Simulation summary

LiTe2Tm (space group P-3m1)
functional: HSE06 hybrid DFT
remark: 4f levels left out
calculated direct gap Eg^dir: 2.60 eV
calculated electronic band gap Eg with SOC included: 1.30 eV